DFT results

At the PET-OMat-S (machine-learned potential) level, neutral antisite Pt on the Ge sublattice (Pt_{Ge}) (4-fold site) in La2Pt4AlGe3 in P-4m2 (30-atom simulation cell, with respect to the elemental phases) shows an energy of formation of 0.71 eV.
At the DFT-PBEsol level, a neutral Rb-site vacancy (V_{Rb}) in ordered Cs0.5Rb0.5TlI2 in P2/m (32-atom simulation cell, with respect to the elemental phases) shows an energy of formation of 3.68 eV.
According to DFT-r2SCAN, a neutral Li interstitial in SnSi2N4 in Cc (28-atom cell, from the pure elements) has an energy of formation of 1.61 eV.
At the DFT-r2SCAN level, a neutral Mo-site vacancy (V_{Mo}) in Be12Mo in I4/mmm (supercell size: 52 atoms, chemical potential limit: Mo-rich) shows an energy of formation of 3.59 eV.